Simulation summary

r2SCAN+rVV10 gives SrCr4Se8 in #166 a nearest-neighbour bond length d(Cr–Se) of 2.49 angstrom and a nearest-neighbour bond length d(Sr–Se) of 3.05 angstrom.

r2SCAN+U predicts that Tl3VF6 in #166 has a nearest-neighbour bond length d(V–F) of 1.95 angstrom and a nearest-neighbour bond length d(Tl–F) of 2.73 angstrom.

r2SCAN predicts that YbBi2O4Br in #123 has a nearest-neighbour bond length d(Bi–O) of 2.23 angstrom, a nearest-neighbour bond length d(Yb–O) of 2.35 angstrom and a nearest-neighbour bond length d(Bi–Br) of 3.47 angstrom.

r2SCAN gives MgP2 in #96 a nearest-neighbour P–P distance of 2.17 angstrom and a nearest-neighbour bond length d(Mg–P) of 2.55 angstrom.

r2SCAN gives La2Pd2O7 in Fd-3m a nearest-neighbour bond length d(Pd–O) of 2.04 angstrom and a nearest-neighbour bond length d(La–O) of 2.28 angstrom.

r2SCAN predicts that La2GeS5 in #14 has a nearest-neighbour bond length d(Ge–S) of 2.19 angstrom and a nearest-neighbour bond length d(La–S) of 2.85 angstrom.

r2SCAN predicts that TbCl2F in #15 has a nearest-neighbour bond length d(Tb–F) of 2.17 angstrom and a nearest-neighbour bond length d(Tb–Cl) of 2.80 angstrom.

r2SCAN+U predicts that Ca2FeO3Cl in P4/nmm has a nearest-neighbour bond length d(Fe–O) of 1.89 angstrom, a nearest-neighbour bond length d(Ca–O) of 2.22 angstrom and a nearest-neighbour bond length d(Ca–Cl) of 2.94 angstrom.